Computed values

Within DFT (r2SCAN), a sheet of Bi2Te3 is found to have an ionization potential (IP) of 5.66 eV.
An atomically thin sheet of MoW3S2Se6 (+1% in-plane biaxial strain) was studied in DFT (PBEsol) (remark: doubtful), where its ionization potential (IP) equals 5.51 eV.
An atomically thin sheet of PtSe2 (platinum diselenide) was studied in WC, where its ionization potential (IP) equals 5.78 eV.
Within PBE+D3, an atomically thin sheet of BiSbSe3 is found to have an ionization potential (IP) of 5.65 eV.
Within DFT (r2SCAN), a sheet of Ga2TeSe (+0.5% biaxial strain in its plane) (remark: doubtful) is found to have an ionization potential (IP) of 5.88 eV.
Within DFT (PBE), an atomically thin sheet of GeBi2Se2Te2 (remark: doubtful) is found to have an ionization potential (IP) of 5.90 eV.
Within DFT (PBE), an atomically thin sheet of Sn3GeSSe7 (-1% in-plane biaxial strain) (remark: doubtful) is found to have an ionization potential (IP) of 5.88 eV.
Within DFT (PBEsol), an atomically thin sheet of NbMo2ReS8 (+3% in-plane biaxial strain) is found to have an ionization potential (IP) of 5.54 eV.
Within hybrid DFT (HSE06), an atomically thin sheet of SnSb2Te4 (+1.6% in-plane biaxial strain) (remark: doubtful: the step to a band edge, which was taken from another method's bands, may not hold here) is found to have an ionization potential (IP) of 5.32 eV.
An atomically thin sheet of ScSbSeTe2 was studied in DFT (PBEsol) (remark: doubtful), where its ionization potential (IP) equals 4.28 eV.
Within HSE06@PBE, a sheet of Mo2SSe3 (remark: doubtful) is found to have an ionization potential (IP) of 5.39 eV.
Within DFT (PBEsol), an atomically thin sheet of WSe2 (tungsten diselenide) (+1% in-plane biaxial strain) is found to have an ionization potential (IP) of 5.19 eV.
An atomically thin sheet of PbS (lead sulfide) (constrained to the PbSe lattice) was studied in HSE06@PBE, where its ionization potential (IP) equals 5.15 eV.
Within DFT (PBE), an atomically thin sheet of SnBrI (remark: doubtful) is found to have an ionization potential (IP) of 6.44 eV.
An atomically thin sheet of HfSnSe2S2 (+1.6% in-plane uniaxial strain perpendicular to the shortest lattice vector, other dimensions fixed) was studied in hybrid DFT (HSE06) (remark: doubtful), where its ionization potential (IP) equals 6.52 eV.
An atomically thin sheet of GeSe (germanium selenide) (+1.5% in-plane biaxial strain) was studied in DFT (PBE), where its ionization potential (IP) equals 5.09 eV.
Within DFT (PBE), an atomically thin sheet of InGaSSe (+4.8% in-plane uniaxial strain perpendicular to the shortest lattice vector) (remark: doubtful) is found to have an ionization potential (IP) of 6.10 eV.
Within DFT (PBE), an atomically thin sheet of Sb2Te3 (antimony telluride) (+3% in-plane biaxial strain) is found to have an ionization potential (IP) of 5.20 eV.
A sheet of Sb2STe2 (-1.2% biaxial strain in its plane) was studied in DFT (PBE), where its ionization potential (IP) equals 5.12 eV.
An atomically thin sheet of GeSb2S4 was studied in DFT-LDA (remark: doubtful), where its ionization potential (IP) equals 5.23 eV.
An atomically thin sheet of CrFeBr6 was studied in DFT (PBE) (remark: not the ground state), where its ionization potential (IP) equals 6.53 eV.
Within DFT (PBEsol), a sheet of Bi2SSeTe (-1.5% biaxial strain in its plane) (remark: doubtful) is found to have an ionization potential (IP) of 5.79 eV.
Within DFT-LDA, an atomically thin sheet of GeSb2Te4 (GST124) (remark: doubtful) is found to have an ionization potential (IP) of 5.35 eV.
Within RPBE, an atomically thin sheet of Sc2SeTe2 is found to have an ionization potential (IP) of 5.20 eV.